Relaxed structures from a DFT study of the reaction N-AlMeCl* + N2H4 → N-AlCl(NHNH2)* + CH4 (co-reactant's ligand exchange; following N-H* + AlMe2Cl → N-AlMeCl* + CH4; the grafted Al is bonded to one N and two NH2 of the surface) on β-Si3N4(0001) with 6.0 NH2 and 6.0 NH per nm²

They can include metastable forms, forms that only their symmetry keeps from distorting, and reference structures, such as a clean host or a free molecule. Many lattices were held, and may come from another functional. Learned potentials proposed many of the starting structures, and made any amorphous part.

A slab (1 Al, 1 Cl, 47 H, 71 N and 45 Si atoms), relaxed in r2SCAN+rVV10 with the first 60 atoms held:
165
Lattice="13.1581 0 0 -6.5791 11.3953 0 0 0 25" pbc="T T F"
H 10.907 0.976 6
H 6.859 1.361 6
H 1.971 1.461 6
H 4.328 4.775 6
H 0.28 5.159 6
H 8.55 5.26 6
H -2.251 8.573 6
H 6.859 8.958 6
H 1.971 9.058 6
H 4.546 1.866 6.36
H -0.657 2.727 6.36
H 9.269 3.005 6.359
H -2.033 5.664 6.36
H 5.922 6.525 6.36
H 2.689 6.803 6.359
H 4.546 9.463 6.36
H -0.657 10.323 6.36
H -3.89 10.602 6.359
N 8.772 0 7.197
Si 10.487 0.212 7.197
Si 7.731 1.379 7.197
Si 1.52 2.207 7.197
N -0.203 2.392 7.197
N 4.609 2.426 7.197
N 8.752 2.779 7.197
N 2.193 3.798 7.197
Si 3.908 4.011 7.197
Si 1.152 5.177 7.197
Si 8.099 6.006 7.197
N -1.97 6.225 7.197
N 6.376 6.191 7.197
N 2.173 6.577 7.197
N -4.386 7.597 7.197
Si -2.672 7.809 7.197
Si 7.731 8.975 7.197
Si 1.52 9.804 7.197
N -0.203 9.989 7.197
N 4.609 10.023 7.197
N -4.406 10.375 7.197
N 4.386 0 8.649
N 10.985 1.02 8.649
N 1.97 1.372 8.649
N 6.783 1.406 8.649
Si 5.059 1.591 8.649
Si -1.152 2.42 8.649
Si 9.251 3.586 8.649
N -2.193 3.799 8.649
N 4.406 4.818 8.649
N 0.203 5.205 8.649
N 8.549 5.171 8.649
Si -1.52 5.389 8.649
Si 5.427 6.218 8.649
Si 2.672 7.384 8.649
N 4.386 7.597 8.649
N -2.173 8.617 8.649
N 1.97 8.969 8.649
N 6.782 9.003 8.649
Si 5.059 9.188 8.649
Si -1.152 10.017 8.649
Si -3.908 11.183 8.649
N 8.773 0.001 10.114
Si 10.492 0.204 10.09
Si 7.742 1.39 10.095
Si 1.509 2.206 10.102
N -0.213 2.404 10.087
N 4.609 2.404 10.088
N 8.752 2.8 10.093
N 2.193 3.798 10.128
Si 3.913 3.997 10.109
Si 1.158 5.187 10.103
Si 8.084 6.012 10.101
N -1.961 6.214 10.095
N 6.356 6.194 10.105
N 2.185 6.59 10.099
N -4.387 7.602 10.133
Si -2.665 7.798 10.104
Si 7.733 8.987 10.099
Si 1.511 9.808 10.094
N -0.216 9.97 10.101
N 4.613 10.012 10.096
N -4.402 10.386 10.098
N 10.976 1.038 11.514
N 6.79 1.395 11.535
Si 5.072 1.544 11.526
Si -1.162 2.424 11.543
N 1.986 8.984 11.544
N 6.779 9.003 11.547
N 1.956 1.367 11.553
Si 9.24 3.615 11.551
N -2.197 3.81 11.647
N 4.403 4.793 11.573
N 0.217 5.234 11.56
N 8.538 5.196 11.556
Si -1.505 5.395 11.562
Si 5.406 6.201 11.566
Si 2.676 7.4 11.555
N -2.168 8.585 11.571
Si 5.056 9.224 11.585
Si -1.14 9.973 11.577
Si -3.917 11.186 11.567
N 4.389 7.608 11.681
N -2.189 11.351 11.655
N -0.147 2.425 12.918
N 4.564 2.393 12.888
N 8.706 2.769 12.931
N 6.415 6.196 12.945
Si 10.496 0.265 12.983
Si 7.707 1.386 13.003
Si 1.546 2.212 13.016
Si 3.916 3.951 13.032
Si 1.154 5.16 13.018
Si 8.105 5.996 13.031
N -2.028 6.25 12.951
N 2.172 6.541 12.952
Si -2.697 7.818 13.032
Si 7.7 8.946 12.991
Si 1.607 9.846 12.989
N -0.106 9.97 12.967
N 4.59 10.098 12.968
N -4.445 10.322 12.96
N 8.786 0.047 13.138
N 2.2 3.804 13.151
N 8.747 7.596 13.196
H 4.212 1.775 13.617
H 9.491 2.683 13.584
H -0.477 3.114 13.597
H -2.43 5.607 13.634
H -3.677 10.254 13.632
H -0.44 10.676 13.63
H 2.902 6.552 13.662
H 5.921 6.47 13.79
N 10.844 1.311 14.319
N 6.723 1.267 14.417
N 2.113 1.412 14.427
N 0.158 5.081 14.426
N 8.652 5.183 14.449
N -2.272 8.741 14.428
N 6.632 9.014 14.445
N 2.324 9.071 14.42
H 11.795 1.558 14.546
H 1.837 0.468 14.64
H 6.049 1.996 14.61
H 8.369 4.22 14.576
N 4.457 4.443 14.57
H -0.504 5.832 14.574
H 1.986 8.124 14.574
H -1.294 8.958 14.564
Al 4.511 9.208 14.594
H 5.445 4.624 14.689
H 6.795 9.903 14.922
H 10.262 1.179 15.135
H 3.938 5.113 15.113
H 6.914 8.307 15.122
H 2.256 1.981 15.249
H 7.218 0.989 15.255
H 0.655 4.854 15.278
H 8.587 5.712 15.308
H -2.709 8.44 15.289
H 2.126 9.615 15.271
Cl 4.436 7.255 15.666
H 4.65 11.224 15.935
N 4.585 10.235 16.13
N 3.388 10.1 16.989
H 3.367 9.107 17.22
H 3.628 10.535 17.879

A slab (1 Al, 1 Cl, 47 H, 71 N and 45 Si atoms), relaxed in r2SCAN+rVV10 with the first 60 atoms held:
165
Lattice="13.1581 0 0 -6.5791 11.3953 0 0 0 25" pbc="T T F"
H 10.907 0.976 6
H 6.859 1.361 6
H 1.971 1.461 6
H 4.328 4.775 6
H 0.28 5.159 6
H 8.55 5.26 6
H -2.251 8.573 6
H 6.859 8.958 6
H 1.971 9.058 6
H 4.546 1.866 6.36
H -0.657 2.727 6.36
H 9.268 3.005 6.359
H -2.033 5.664 6.36
H 5.922 6.525 6.36
H 2.69 6.803 6.359
H 4.546 9.463 6.36
H -0.657 10.323 6.36
H -3.89 10.602 6.359
N 8.772 0 7.197
Si 10.487 0.212 7.197
Si 7.731 1.378 7.197
Si 1.52 2.207 7.197
N -0.203 2.392 7.197
N 4.609 2.426 7.197
N 8.752 2.779 7.197
N 2.193 3.798 7.197
Si 3.908 4.011 7.197
Si 1.152 5.177 7.197
Si 8.099 6.006 7.197
N -1.97 6.225 7.197
N 6.376 6.19 7.197
N 2.173 6.577 7.197
N -4.386 7.597 7.197
Si -2.672 7.809 7.197
Si 7.731 8.975 7.197
Si 1.52 9.804 7.197
N -0.203 9.989 7.197
N 4.609 10.023 7.197
N -4.406 10.375 7.197
N 4.386 0 8.649
N 10.985 1.02 8.649
N 1.97 1.372 8.649
N 6.782 1.406 8.649
Si 5.059 1.591 8.649
Si -1.152 2.42 8.649
Si 9.251 3.586 8.649
N -2.193 3.798 8.649
N 4.406 4.818 8.649
N 0.203 5.205 8.649
N 8.549 5.171 8.649
Si -1.52 5.39 8.649
Si 5.427 6.218 8.649
Si 2.672 7.384 8.649
N 4.386 7.597 8.649
N -2.173 8.617 8.649
N 1.97 8.969 8.649
N 6.782 9.003 8.649
Si 5.059 9.188 8.649
Si -1.152 10.017 8.649
Si -3.908 11.183 8.649
N 8.772 0.001 10.115
Si 10.491 0.205 10.09
Si 7.742 1.393 10.096
Si 1.51 2.207 10.101
N -0.212 2.406 10.085
N 4.609 2.403 10.089
N 8.754 2.801 10.096
N 2.192 3.799 10.128
Si 3.913 3.996 10.109
Si 1.157 5.187 10.103
Si 8.084 6.01 10.103
N -1.96 6.217 10.094
N 6.356 6.191 10.104
N 2.186 6.588 10.097
N -4.388 7.601 10.134
Si -2.666 7.799 10.105
Si 7.732 8.987 10.1
Si 1.51 9.808 10.092
N -0.217 9.971 10.103
N 4.609 10.011 10.096
N -4.403 10.387 10.099
N 10.98 1.04 11.512
N 6.79 1.401 11.539
Si 5.072 1.545 11.529
Si -1.161 2.428 11.538
N 1.985 8.979 11.54
N 6.775 9.003 11.547
N 1.959 1.372 11.553
Si 9.245 3.615 11.557
N -2.193 3.815 11.644
N 4.405 4.788 11.573
N 0.218 5.242 11.561
N 8.537 5.194 11.56
Si -1.505 5.4 11.562
Si 5.408 6.197 11.565
Si 2.677 7.396 11.552
N -2.172 8.587 11.572
Si 5.051 9.217 11.583
Si -1.143 9.974 11.579
Si -3.92 11.189 11.568
N 4.388 7.601 11.675
N -2.19 11.352 11.657
N -0.145 2.44 12.91
N 4.556 2.387 12.894
N 8.73 2.761 12.94
N 6.413 6.192 12.946
N -2.032 6.256 12.949
Si 10.501 0.265 12.98
Si 7.716 1.389 13.003
Si 1.544 2.217 13.014
Si 3.917 3.95 13.034
Si 1.155 5.164 13.02
Si 8.104 5.999 13.034
N 2.175 6.546 12.957
Si -2.705 7.824 13.033
Si 7.689 8.955 12.997
Si 1.608 9.851 12.974
N -0.106 9.969 12.968
N 4.568 10.082 12.961
N -4.459 10.33 12.958
N 8.786 0.044 13.129
N 2.203 3.809 13.152
N 8.739 7.603 13.201
H 4.194 1.767 13.616
H 9.507 2.652 13.602
H -0.483 3.116 13.597
H -2.436 5.612 13.63
H -0.433 10.679 13.63
H 2.92 6.536 13.651
H -3.714 10.3 13.656
H 5.922 6.485 13.786
N 10.879 1.265 14.34
N 6.726 1.277 14.417
N 2.095 1.416 14.435
H 11.868 1.467 14.421
N 0.158 5.088 14.426
N 8.658 5.187 14.447
N -2.274 8.74 14.431
N 6.619 9.018 14.444
N 2.322 9.079 14.429
H 6.039 2.005 14.568
H 8.406 4.217 14.575
N 4.463 4.449 14.569
H -0.509 5.833 14.575
H 2.005 8.121 14.564
H -1.295 8.953 14.567
Al 4.518 9.222 14.597
H 1.689 0.53 14.696
H 5.453 4.629 14.678
H 6.758 9.92 14.933
H 3.952 5.131 15.105
H 6.92 8.306 15.109
H 10.585 0.753 15.173
H 2.227 2.019 15.236
H 2.022 9.618 15.242
H 7.26 1.112 15.263
H 0.644 4.843 15.279
H 8.619 5.713 15.31
H -2.715 8.443 15.291
Cl 4.427 7.268 15.683
N 4.521 10.35 16.077
N 5.797 10.938 16.425
H 12.239 0.505 16.73
H 4.055 10.013 16.915
H 6.208 10.442 17.213

A slab (1 Al, 1 Cl, 47 H, 71 N and 45 Si atoms), relaxed in r2SCAN+rVV10 with the first 60 atoms held:
165
Lattice="13.1581 0 0 -6.5791 11.3953 0 0 0 25" pbc="T T F"
H 10.907 0.976 6
H 6.859 1.361 6
H 1.971 1.461 6
H 4.328 4.775 6
H 0.28 5.159 6
H 8.55 5.26 6
H -2.251 8.573 6
H 6.859 8.958 6
H 1.971 9.058 6
H 4.546 1.866 6.36
H -0.657 2.727 6.36
H 9.269 3.005 6.359
H -2.033 5.664 6.36
H 5.922 6.525 6.36
H 2.689 6.803 6.359
H 4.546 9.463 6.36
H -0.657 10.323 6.36
H -3.89 10.602 6.359
N 8.772 0 7.197
Si 10.487 0.212 7.197
Si 7.731 1.379 7.197
Si 1.52 2.207 7.197
N -0.203 2.392 7.197
N 4.609 2.426 7.197
N 8.752 2.779 7.197
N 2.193 3.798 7.197
Si 3.908 4.011 7.197
Si 1.152 5.177 7.197
Si 8.099 6.006 7.197
N -1.97 6.225 7.197
N 6.376 6.191 7.197
N 2.173 6.577 7.197
N -4.386 7.597 7.197
Si -2.672 7.809 7.197
Si 7.731 8.975 7.197
Si 1.52 9.804 7.197
N -0.203 9.989 7.197
N 4.609 10.023 7.197
N -4.406 10.375 7.197
N 4.386 0 8.649
N 10.985 1.02 8.649
N 1.97 1.372 8.649
N 6.783 1.406 8.649
Si 5.059 1.591 8.649
Si -1.152 2.42 8.649
Si 9.251 3.586 8.649
N -2.193 3.799 8.649
N 4.406 4.818 8.649
N 0.203 5.205 8.649
N 8.549 5.171 8.649
Si -1.52 5.389 8.649
Si 5.427 6.218 8.649
Si 2.672 7.384 8.649
N 4.386 7.597 8.649
N -2.173 8.617 8.649
N 1.97 8.969 8.649
N 6.782 9.003 8.649
Si 5.059 9.188 8.649
Si -1.152 10.017 8.649
Si -3.908 11.183 8.649
N 8.78 0 10.126
Si 10.5 0.194 10.094
Si 7.747 1.389 10.1
Si 1.504 2.215 10.097
N -0.22 2.397 10.094
N 4.623 2.413 10.089
N 8.764 2.799 10.1
N 2.191 3.8 10.122
Si 3.914 3.997 10.106
Si 1.159 5.192 10.101
Si 8.086 6.007 10.101
N -1.962 6.214 10.096
N 6.364 6.18 10.094
N 2.169 6.596 10.095
N 8.767 7.602 10.138
Si -2.668 7.799 10.101
Si 7.73 8.99 10.105
Si 1.512 9.803 10.11
N -0.214 9.984 10.084
N 4.619 10.002 10.104
N -4.407 10.393 10.095
N 10.994 1.008 11.548
Si 5.098 1.582 11.54
Si 5.405 6.182 11.546
Si -1.162 10.01 11.534
Si -3.897 11.224 11.534
N 4.393 0.004 11.609
N 1.942 1.383 11.552
N 6.818 1.419 11.556
Si -1.161 2.415 11.554
Si 9.251 3.614 11.557
N 4.409 4.777 11.568
N 0.222 5.227 11.561
N 8.543 5.194 11.563
Si -1.496 5.395 11.559
Si 2.663 7.41 11.553
N 4.38 7.56 11.585
N -2.175 8.604 11.555
N 1.953 8.985 11.573
N 6.787 9.024 11.578
Si 5.041 9.149 11.577
N -2.187 3.807 11.655
N -0.157 2.431 12.947
N 4.58 2.423 12.914
N 8.759 2.732 12.94
N 6.418 6.231 12.922
N -2.024 6.259 12.94
N 2.176 6.545 12.945
N -0.163 10.045 12.899
N -4.361 10.352 12.932
Si 10.496 0.129 12.951
Si 7.739 1.358 13.03
Si 1.55 2.227 13.016
Si 3.913 3.981 13.044
Si 1.163 5.178 13.021
Si 8.101 6.024 13.022
Si -2.673 7.835 13.023
Si 7.768 9.005 12.984
N 4.513 9.942 12.955
Si 1.521 9.809 13.063
N 8.801 0.006 13.185
N 2.197 3.812 13.155
N -4.395 7.621 13.207
H 4.231 1.795 13.634
H -0.463 3.157 13.601
H -2.42 5.624 13.632
H -3.569 10.264 13.573
H -0.526 10.669 13.618
H 9.431 2.83 13.694
H 5.926 6.61 13.733
H 2.822 6.716 13.713
H 12.173 1.165 14.197
N 11.361 0.582 14.426
N 6.759 1.294 14.44
N 2.121 1.422 14.422
N 0.16 5.095 14.427
N 8.638 5.197 14.445
N -2.227 8.743 14.425
H 1.928 0.45 14.59
H 6.099 2.029 14.648
H 8.247 4.278 14.611
N 4.447 4.548 14.565
H 5.442 4.723 14.641
H -0.49 5.855 14.582
H 1.517 8.071 14.649
H -1.242 8.946 14.555
N 1.717 9.059 14.583
N 6.901 9.327 14.57
Al 5.005 9.902 14.738
H 3.972 5.314 15.023
H 6.864 8.471 15.128
H -5.623 9.955 15.063
H 2.505 9.298 15.177
H 7.195 0.909 15.266
H 10.887 0.921 15.272
H 2.241 1.97 15.26
H 0.655 4.856 15.277
H 8.593 5.757 15.287
Cl 4.648 7.598 15.321
H -2.638 8.399 15.284
N 4.264 10.197 16.393
N 10.433 0.052 16.961
H 4.088 9.419 17.017
H 2.875 11.391 17.234
H 10.965 0.244 17.806
